First-principles data

[HSE06+SOC] MgOs3B4 (Cmcm), holes: thermoelectric power at 300 K and a carrier density of 1e+18 cm⁻³ = -1 uV/K, thermoelectric power at 300 K and a carrier density of 1e+19 cm⁻³ = -1 uV/K, thermoelectric power at 300 K and a carrier density of 1e+20 cm⁻³ = -1 uV/K, thermoelectric power at 300 K and a carrier density of 1e+21 cm⁻³ = -5 uV/K
[r2SCAN+SOC] MgCd2ZnO4 (magnesium cadmium zinc oxide) (Imma, No. 74), holes (remark: The undoped crystal's own electrons and holes change the coefficient by 10 μV/K or more up to 10¹⁸ per cm³ at 900 K, and the second set's often at heavier doping and lower temperature too. Those values hang on the gap, and on giving electrons and holes the same relaxation time. r2SCAN usually makes a gap too narrow. HSE06 gives these bands a gap of 1.92 eV): thermoelectric power at 300 K and a carrier density of 1e+18 cm⁻³ = 692 uV/K, thermoelectric power at 300 K and a carrier density of 1e+19 cm⁻³ = 495 uV/K, thermoelectric power at 300 K and a carrier density of 1e+20 cm⁻³ = 304 uV/K, thermoelectric power at 300 K and a carrier density of 1e+21 cm⁻³ = 139 uV/K
[r2SCAN+SOC] TeSO5 (P-1, No. 2), electrons (remark: The electrons are so heavy that they may hop rather than move in bands, which the calculation assumes): thermoelectric power at 300 K and a carrier density of 1e+18 cm⁻³ = -682 uV/K, thermoelectric power at 300 K and a carrier density of 1e+19 cm⁻³ = -483 uV/K, thermoelectric power at 300 K and a carrier density of 1e+20 cm⁻³ = -284 uV/K, thermoelectric power at 300 K and a carrier density of 1e+21 cm⁻³ = -81 uV/K
[HSE06+SOC] HgZnS2 (mercury zinc sulfide) (Cm, No. 8), electrons: thermoelectric power at 300 K and a carrier density of 1e+18 cm⁻³ = -249 uV/K, thermoelectric power at 300 K and a carrier density of 1e+19 cm⁻³ = -92 uV/K, thermoelectric power at 300 K and a carrier density of 1e+20 cm⁻³ = -25 uV/K
[r2SCAN+SOC] CaCd2Sb2 (calcium cadmium antimonide) (P-3m1, No. 164), electrons (remark: The undoped crystal's own electrons and holes change the coefficient by 10 μV/K or more up to 10¹⁸ per cm³ at 600 K and up to 10¹⁹ at 900 K, and the second set's often at heavier doping and lower temperature too. Those values hang on the gap, and on giving electrons and holes the same relaxation time. r2SCAN usually makes a gap too narrow. HSE06 gives these bands a gap of 0.56 eV): thermoelectric power at 300 K and a carrier density of 1e+18 cm⁻³ = -380 uV/K, thermoelectric power at 300 K and a carrier density of 1e+19 cm⁻³ = -205 uV/K, thermoelectric power at 300 K and a carrier density of 1e+20 cm⁻³ = -104 uV/K, thermoelectric power at 300 K and a carrier density of 1e+21 cm⁻³ = -30 uV/K
[r2SCAN+SOC] Hg2CdS3 (mercury cadmium sulfide) (Cc, No. 9), holes (remark: The undoped crystal's own electrons and holes change the coefficient by 10 μV/K or more up to 10¹⁹ per cm³ at 600 K and up to 10¹⁹ at 900 K, and the second set's often at heavier doping and lower temperature too. Those values, of which some even have their sign reversed, hang on the gap, and on giving electrons and holes the same relaxation time. r2SCAN usually makes a gap too narrow. HSE06 gives these bands a gap of 0.94 eV): thermoelectric power at 300 K and a carrier density of 1e+18 cm⁻³ = 566 uV/K, thermoelectric power at 300 K and a carrier density of 1e+19 cm⁻³ = 372 uV/K, thermoelectric power at 300 K and a carrier density of 1e+20 cm⁻³ = 192 uV/K, thermoelectric power at 300 K and a carrier density of 1e+21 cm⁻³ = 58 uV/K
[r2SCAN+SOC] AuAsTeO6 (P-31c, No. 163), electrons (remark: The undoped crystal's own electrons and holes change the coefficient by 10 μV/K or more up to 10²⁰ per cm³ at 300 K, up to 10²⁰ at 600 K and up to 10²⁰ at 900 K, and the second set's often at heavier doping and lower temperature too. Those values, of which some even have their sign reversed, hang on the overlap, and on giving electrons and holes the same relaxation time. r2SCAN can close a real gap): thermoelectric power at 300 K and a carrier density of 1e+18 cm⁻³ = 18 uV/K, thermoelectric power at 300 K and a carrier density of 1e+19 cm⁻³ = 18 uV/K, thermoelectric power at 300 K and a carrier density of 1e+20 cm⁻³ = 8 uV/K
[HSE06+SOC] LaInWO6 (lanthanum indium tungsten oxide) (P-31c, No. 163), electrons: thermoelectric power at 300 K and a carrier density of 1e+18 cm⁻³ = -487 uV/K, thermoelectric power at 300 K and a carrier density of 1e+19 cm⁻³ = -292 uV/K, thermoelectric power at 300 K and a carrier density of 1e+20 cm⁻³ = -120 uV/K, thermoelectric power at 300 K and a carrier density of 1e+21 cm⁻³ = -50 uV/K
[r2SCAN+SOC] Nb3S5 (niobium sulfide) (P1, No. 1), holes (remark: The undoped crystal's own electrons and holes change the coefficient by 10 μV/K or more up to 10²⁰ per cm³ at 300 K, up to 10²⁰ at 600 K and up to 10²⁰ at 900 K, and the second set's often at heavier doping and lower temperature too. Those values hang on the overlap, and on giving electrons and holes the same relaxation time. r2SCAN can close a real gap. HSE06 gives these bands no gap): thermoelectric power at 300 K and a carrier density of 1e+18 cm⁻³ = 30 uV/K, thermoelectric power at 300 K and a carrier density of 1e+19 cm⁻³ = 33 uV/K, thermoelectric power at 300 K and a carrier density of 1e+20 cm⁻³ = 57 uV/K, thermoelectric power at 300 K and a carrier density of 1e+21 cm⁻³ = 23 uV/K
[r2SCAN+SOC] Mg2Si2As3P (C2, No. 5), electrons: thermoelectric power at 300 K and a carrier density of 1e+18 cm⁻³ = -360 uV/K, thermoelectric power at 300 K and a carrier density of 1e+19 cm⁻³ = -174 uV/K, thermoelectric power at 300 K and a carrier density of 1e+20 cm⁻³ = -61 uV/K
[HSE06+SOC] Ca3Al2P4 (C2/c), holes: thermoelectric power at 300 K and a carrier density of 1e+18 cm⁻³ = 399 uV/K, thermoelectric power at 300 K and a carrier density of 1e+19 cm⁻³ = 210 uV/K, thermoelectric power at 300 K and a carrier density of 1e+20 cm⁻³ = 71 uV/K, thermoelectric power at 300 K and a carrier density of 1e+21 cm⁻³ = 21 uV/K
[HSE06+SOC] Cu3PO4 (P-43m), holes: thermoelectric power at 300 K and a carrier density of 1e+18 cm⁻³ = 674 uV/K, thermoelectric power at 300 K and a carrier density of 1e+19 cm⁻³ = 476 uV/K, thermoelectric power at 300 K and a carrier density of 1e+20 cm⁻³ = 281 uV/K, thermoelectric power at 300 K and a carrier density of 1e+21 cm⁻³ = 111 uV/K